At the r2SCAN+rVV10 level, bis(acetylacetonato)dicarbonylruthenium adsorbed on a full inhibitor layer of (dimethylamino)trimethylsilane (bound by SiMe3(NMe2) → SiC5H14N* + ½ H2; 1.9 per nm²), less one molecule per cell, on bare ruthenium(0001) (1.57 nm² cell) shows a minimum C(molecule)–Ru(surface) distance of 1.89 angstrom, a minimum O(molecule)–Ru(surface) distance of 2.03 angstrom, a height of the precursor's Ru relative to the undisturbed layer's topmost non-H atom of -1.7 angstrom and a Q_Bader(adsorbate) of -1.51 e.